DFT results

LAK on r2SCAN+rVV10 geometries predicts that Mo-site-doped 2H-MoTe₂ (P63/mmc) with an atomic ratio Zr/(Mo + Zr) of 4.17% (5.4×10²⁰ cm⁻³) (bulk layered material, dopants in the neutral charge state, periodically repeated, pristine-host r2SCAN+rVV10 cell, C2v (mm2) point symmetry at the dopant site, without SOC) (remark: not checked against measurements; another form is close in energy, and other methods may prefer it) has a total moment μ_tot per dopant of 2 μB, a local magnetic moment of Zr of 0.10 μB and a magnetic moment μNN on the neighbors of Zr of -0.11 μB.
TASK on r2SCAN+rVV10 geometries predicts that Se-site-doped 2H-WSe₂ (P63/mmc) with an atomic ratio Cl/(Se + Cl) of 1% (3.2×10²⁰ cm⁻³) (non-SOC calculation, bulk layered phase, ordered array of charge-neutral dopants, undoped lattice constants from r2SCAN+rVV10) (remark: not checked against measurements) has a total moment μ_tot per dopant of 0.38 μB, a local magnetic moment of Cl of 0.01 μB and a magnetic moment μNN on the neighbors of Cl of 0.26 μB.
TASK on r2SCAN geometries gives 3C-SiC (space group F-43m) doped with 3.0×10²¹ cm⁻³ Zn occupying 6.25% of the C sites (neutral dopants in a periodic supercell, undoped r2SCAN lattice parameters, without SOC) (remark: not checked against measurements) a total moment μ_tot per dopant of 2 μB, a local magnetic moment of Zn of 0.41 μB and a magnetic moment μNN on the neighbors of Zn of 0.42 μB.
TASK on r2SCAN geometries predicts that anatase TiO₂:W (I41/amd) with W_Ti on 6.25% of Ti sites, 1.8×10²¹ cm⁻³ (neutral dopants in a periodic supercell, undoped r2SCAN lattice parameters, without SOC) (remark: not checked against measurements) has a total moment μ_tot per dopant of 1.01 μB, a local magnetic moment of W of 0.53 μB and a magnetic moment μNN on the neighbors of W of -0.08 μB.
HSE06 on r2SCAN geometries predicts that cubic BN (F-43m) with a 6.25% Ge fraction on the N sublattice (5.3×10²¹ cm⁻³) (neutral dopants in a periodic supercell, lattice constants fixed at the undoped r2SCAN values, -43m site symmetry, without SOC) (remark: not checked against measurements; another form is close in energy, and other methods may prefer it; unreliable, as the coarse k-mesh may polarize the carriers falsely; its carriers are neither clearly free nor bound) has a total moment μ_tot per dopant of 1 μB, a local magnetic moment of Ge of 0.30 μB and a magnetic moment μNN on the neighbors of Ge of 0.26 μB.
r²SCAN predicts that ZnO (P63mc) with V on 2.78% of the Zn sites (1.2×10²¹ cm⁻³) (periodic array of neutral dopants, at the undoped r2SCAN lattice, no spin-orbit coupling) (remark: not checked against measurements) has a total moment μ_tot per dopant of 2.03 μB, a local magnetic moment of V of 1.84 μB and a magnetic moment μNN on the neighbors of V of 0.02 μB.
r²SCAN predicts that α-phase Ga₂O₃ (space group R-3c) with 6.25% of the Ga atoms replaced by W (2.6×10²¹ cm⁻³) (neutral dopants in a periodic supercell, undoped r2SCAN lattice parameters, without SOC) (remark: not checked against measurements) has a total moment μ_tot per dopant of 3 μB, a local magnetic moment of W of 2.27 μB and a magnetic moment μNN on the neighbors of W of 0.14 μB.
TASK on r2SCAN+rVV10 geometries predicts that S-site-doped 2H-MoS₂ (P63/mmc) with an atomic ratio I/(S + I) of 1% (3.7×10²⁰ cm⁻³) (non-SOC calculation, bulk layered phase, ordered array of charge-neutral dopants, undoped lattice constants from r2SCAN+rVV10) (remark: not checked against measurements; its carriers are neither clearly free nor bound) has a total moment μ_tot per dopant of 0.97 μB, a local magnetic moment of I of 0.05 μB and a magnetic moment μNN on the neighbors of I of 0.76 μB.
LAK on r2SCAN geometries gives InAlP₂, P-4m2 phase, with 6.25% of P replaced by O (1.4 × 10^21 cm^-3) (ordered alloy supercell, periodic charge-neutral doping, pristine r2SCAN lattice constants, SOC not included) (remark: not checked against measurements) a total moment μ_tot per dopant of 1 μB, a local magnetic moment of O of 0.09 μB and a magnetic moment μNN on the neighbors of O of 0.27 μB.
r2SCAN on r2SCAN+rVV10 geometries gives 2H-WSe₂ (space group P63/mmc) doped with 2.0×10²¹ cm⁻³ vanadium occupying 12.5% of the tungsten sites (non-SOC calculation, bulk layered phase, ordered array of charge-neutral dopants, undoped lattice constants from r2SCAN+rVV10) (remark: not checked against measurements) a total moment μ_tot per dopant of 0.58 μB, a local magnetic moment of V of 0.51 μB and a magnetic moment μNN on the neighbors of V of -0.07 μB.
LAK on r2SCAN geometries predicts that AlN (space group P6_3mc) doped with 6.7×10²⁰ cm⁻³ of Te replacing 1.39% of the N atoms (neutral dopant array, unrelaxed cell (undoped r2SCAN lattice), site symmetry m, SOC off) (remark: not checked against measurements) has a total moment μ_tot per dopant of 1 μB, a local magnetic moment of Te of 0.00 μB and a magnetic moment μNN on the neighbors of Te of 0.15 μB.
r²SCAN predicts that c-Si (Fd-3m) at a substitutional Mn doping level of 3.9×10²⁰ cm⁻³ (atomic fraction 0.781%) (neutral dopants in a periodic supercell, undoped r2SCAN lattice parameters, without SOC) (remark: not checked against measurements) has a total moment μ_tot per dopant of 3 μB, a local magnetic moment of Mn of 3.52 μB and a magnetic moment μNN on the neighbors of Mn of -0.31 μB.
TASK on r2SCAN geometries gives Te-substituted β-Ga₂O₃ (C2/m, Te on Ga sites, Te/(Te+Ga) = 4.17 at.%, 1.6×10²¹ cm⁻³) (r2SCAN cell dimensions of the dopant-free crystal, periodic neutral dopants on 6-coordinate sites with O ligands, local point group m, spin-orbit effects excluded) (remark: not checked against measurements; another form is close in energy, and other methods may prefer it) a total moment μ_tot per dopant of 1 μB, a local magnetic moment of Te of 0.55 μB and a magnetic moment μNN on the neighbors of Te of 0.25 μB.
r²SCAN gives substitutionally Ce-doped MgZnO₂ (Pmc21), Ce_Mg on 3.12% of the Mg sites, 6.6×10²⁰ cm⁻³ (ordered alloy supercell, periodic charge-neutral doping, pristine r2SCAN lattice constants, SOC not included) (remark: not checked against measurements) a total moment μ_tot per dopant of 1.01 μB, a local magnetic moment of Ce of 0.89 μB and a magnetic moment μNN on the neighbors of Ce of -0.03 μB.